{"compound": "Cu2O3", "space_group": "Fdd2", "method": "r²SCAN", "optical dielectric constant calculated with r2SCAN": 15.45}